DFT results

| Crystal | Case | Method | Shortest Hf–N interatomic distance [Å] |
|---|---|---|---|
| gaseous Hf(NMe2)3(NSi2H6)⁺ | doublet, rearranged, cation of: tris(dimethylamido)(disilylamido)hafnium | ωB97X-D3(BJ) | 2.002 |